hexagonal HfB2, ε_[0001] = +2%, uniaxial by DFT (PBEsol) (remark: without LO-TO splitting) => highest optical phonon frequency at Γ 835 cm-1
BNH5F (Cmc21) by SevenNet-l3i5+D3(BJ) (machine-learned potential) => volume 7.9 Å3/atom
V5Se2 (I4/mmm) by r2SCAN+D3(BJ) => volume 15.1 Å3/atom
Ti3MoCN (Amm2) by MACE-MPA-0 (machine-learned potential) => lowest optical-branch frequency at the BZ center (negative for an imaginary mode) 87.74 cm-1